{"formula": "ordered Ge3.5Si1.5C2", "sg": "No. 8", "xc": "HSE06 hybrid DFT", "D(E) averaged from about 0.4 eV below to about 0.4 eV above EF [states/eV per atom]": 0.110}
{"formula": "Zr2NbCN2", "sg": "P-3m1", "case": "Si substituting for C, 25% Si", "xc": "r2SCAN meta-GGA", "D(E) averaged from about 0.4 eV below to about 0.4 eV above EF [states/eV per atom]": 0.327}
{"formula": "La2AgIr3Ge4", "sg": "C222", "case": "neutral Ge-on-Ir antisite (4-fold site), 30-atom cell", "xc": "HSE06 hybrid DFT", "D(E) averaged from about 0.4 eV below to about 0.4 eV above EF [states/eV per atom]": 0.407}
{"formula": "Cu2CoZr", "sg": "No. 69", "xc": "HSE06 hybrid DFT", "D(E) averaged from about 0.4 eV below to about 0.4 eV above EF [states/eV per atom]": 0.240}